Calculated properties

Compound; Symmetry; System; Functional; Result
In2O2Te; No. 139; in the Bi2O2Te lattice; PBEsol; "average nearest-neighbor distance 2.489 Å; In-site bond length averaged over the 4 nearest neighbours 2.229 Å"
W2SeTe3; P3m1; -2.4% biaxial strain in the (0001) plane, other dimensions held; rev-vdW-DF2; "average nearest-neighbor distance 2.667 Å; minimum first-shell coordination distance d_min of Se 2.554 Å; longest center-to-vertex distance in the Se coordination polyhedron 2.554 Å"
LaPd2Ge2; I4/mmm; on the lattice of LaNi2Ge2; PBEsol; "average nearest-neighbor distance 2.545 Å; Pd-site bond length averaged over the 4 nearest neighbours 2.436 Å"
GeNi2Pd2Si3; No. 6; in the Pt2Pd2GeSi3 lattice; PBEsol; "average nearest-neighbor distance 2.394 Å; Ni-site bond length averaged over the 10 nearest neighbours 2.629 Å"
InAl2As2Sb; Imm2; +1.6% uniaxial strain along [010], other dimensions held; PBEsol; "average nearest-neighbor distance 2.541 Å; minimum first-shell coordination distance d_min of As 2.480 Å; longest center-to-vertex distance in the As coordination polyhedron 2.660 Å"
monoclinic sodium hydroxide; -; ε = +3% along [010], all other strain components zero; PBEsol; "average nearest-neighbor distance 1.424 Å; minimum first-shell coordination distance d_min of Na 2.306 Å; longest center-to-vertex distance in the Na coordination polyhedron 2.791 Å"
Y2O2Se (yttrium oxyselenide); No. 164; in the La2O2Se lattice; PBEsol; "average nearest-neighbor distance 2.440 Å; Y-site bond length averaged over the 4 nearest neighbours 2.369 Å"
K2NiF4-type O4Sr2Zr; -; (001) plane strained biaxially by -4.5%, remaining dimensions unchanged; r2SCAN; "average nearest-neighbor distance 2.126 Å; minimum first-shell coordination distance d_min of Zr 1.969 Å; longest center-to-vertex distance in the Zr coordination polyhedron 2.120 Å"